Simulation summary

| compound | symmetry | system | method | remark | ΔE_sub [eV] |
|---|---|---|---|---|---|
| BaLaTe2 | R3m | Sr substituting for Ba, 1 in 7 | LDA | doubtful: it includes the strain energy of another functional's geometry | 0.2 |
| C11b Ge2Mo | - | Re at the Ge position, 1-in-18 replacement | MACE-MPA-0 (machine-learned potential) | - | 1.7 |
| O3ScY | R3 | La at the Sc position (site 2 of 2), 1-in-8 replacement | r2SCAN+rVV10 | - | 0.1 |
| As2Cu4Sr | P4_2/mnm | Zn at the Cu position, 1-in-16 replacement | r2SCAN-L | doubtful: it includes the strain energy of another functional's geometry | 0.0 |